Simulation summary

r2SCAN predicts that cubic Li1 Pd7 (space group Fm-3m, No. 225) has a mass per unit volume of 10.70 g/cm^3, an energy relative to competing phases of -18 meV/atom, a cohesive energy (E_coh) of 3.95 eV atom⁻¹ and a N(E_F) of 1.12 per eV per atom.
r2SCAN gives Fe7Al8 (space group P4/mmm) a mass per unit volume of 5.11 g/cm^3, an energy relative to competing phases of 60 meV/atom, a cohesive energy (E_coh) of 4.28 eV atom⁻¹ and a N(E_F) of 0.57 per eV per atom.
r2SCAN gives tetragonal Fe1 H1 La1 Si1 (space group P4/mmm, No. 123) a mass per unit volume of 5.61 g/cm^3, an energy relative to competing phases of 30 meV/atom, a cohesive energy (E_coh) of 4.49 eV atom⁻¹ and a N(E_F) of 0.34 per eV per atom.
r²SCAN+rVV10 gives orthorhombic B1 Ni1 Sb2 (space group Cmmm, No. 65) a mass per unit volume of 7.16 g/cm^3, a cohesive energy (E_coh) of 4.26 eV atom⁻¹ and a N(E_F) of 0.40 per eV per atom.
r²SCAN+rVV10 predicts that orthorhombic Cu1 Ge2 Pt1 (space group Pnnm, No. 58) has a mass per unit volume of 10.49 g/cm^3, an energy relative to competing phases of 38 meV/atom, a cohesive energy (E_coh) of 4.81 eV atom⁻¹ and a N(E_F) of 0.32 per eV per atom.
r²SCAN+rVV10 gives triclinic Ag4 Mn1 O3 S1 (space group P1, No. 1) a mass per unit volume of 7.11 g/cm^3, an energy relative to competing phases of 55 meV/atom, a cohesive energy (E_coh) of 3.99 eV atom⁻¹ and a N(E_F) of 0.13 per eV per atom.
r²SCAN+U gives Cr12O17 (space group C2) a mass per unit volume of 5.13 g/cm^3 and an energy relative to competing phases of 60 meV/atom.
r²SCAN+rVV10 gives NiZnAs (space group F-43m) a mass per unit volume of 7.56 g/cm^3, a cohesive energy (E_coh) of 3.48 eV atom⁻¹ and a N(E_F) of 0.443 per eV per atom.
PBEsol gives cubic Al1 Ti1 V2 (space group F-43m, No. 216) a mass per unit volume of 5.14 g/cm^3, an energy relative to competing phases of 86 meV/atom and a N(E_F) of 1.14 per eV per atom.
r²SCAN+U predicts that orthorhombic Ir1 Ni1 O4 (space group Cmmm, No. 65) has a mass per unit volume of 8.41 g/cm^3, an energy relative to competing phases of -5 meV/atom and a N(E_F) of 0.25 per eV per atom.
r2SCAN gives hexagonal Ca2 Cu1 Se3 (space group P63/mcm, No. 193) a mass per unit volume of 4.54 g/cm^3, an energy relative to competing phases of 267 meV/atom, a cohesive energy (E_coh) of 3.96 eV atom⁻¹ and a N(E_F) of 0.34 per eV per atom.
r²SCAN+rVV10 gives orthorhombic As1 P1 Zr1 (space group Pnma, No. 62) a mass per unit volume of 6.14 g/cm^3, a cohesive energy (E_coh) of 5.25 eV atom⁻¹ and a N(E_F) of 0.147 per eV per atom.